Simulation summary

formula	space group	system	method	remark	result
zinc-blende InP	F-43m	-	G₀W₀@r²SCAN (with r²SCAN's spin-orbit coupling added)	-	calculated offset of the smallest direct gap above the band gap in G0W0 with SOC 0.00 eV
SrPt2Si2	P4/nmm	face: (0 0 1)	r²SCAN, with faces that a learned potential relaxed and DFT didn't	-	E_form of a 5 nm particle from MLFF-relaxed slabs not re-relaxed in DFT -0.790 eV/atom
Ti3TaC4	R-3m, #166	-	r²SCAN	-	shear modulus 212 GPa; elastic modulus (E) 508 GPa
KY2ThSb2Te2	R-3m	-	r²SCAN+rVV10	-	calculated band gap 0.0 eV
Cs2NaGdHF5	P3m1	-	HSE	-	calculated smallest direct gap 5.24 eV
Sr24RuSi8O7	P-1	-	HSE	-	calculated band gap 0.8 eV
HfTa2B2C2	R-3m, #166	-	r²SCAN	-	magnetic moment per atom 0.0 Bohr magnetons per atom
ZrCu4Al	F-43m	-	r²SCAN	-	ρ 7.49 g cm⁻³; decomposition energy (negative if stable) 83 meV per atom; crystal binding energy relative to isolated atoms 4.35 eV/atom; Fermi-level density of states 0.51 per eV per atom
SrY3Zn2Si2Sb2	R-3m	(10-17) surface	r²SCAN	-	work function 3.5 eV
Mo6AsTe6Br	R-3, #148	(01-12) slab	RPBE	relaxed again to a volume 10% larger than its try's	E_ads(H) from RPBE -0.23 eV
Cs2ZnGeSe4	I-42m, #121	-	HSE06+D3	-	ΔHf -1.0 eV/atom
MoRe2Al	Fm-3m, #225	(110) slab	r²SCAN	-	surface energy γ 2.8 J/m^2